Simulation summary

NbHf3CN3 [No. 123] was studied in r²SCAN, where its atomic volume equals 11.6 Å^3/atom.
Zn2CdSSe2 [No. 8] (+2% strain applied along the [100] axis) was studied in DD-r2SCANH, where its theoretical E_g (direct) equals 2.449 eV.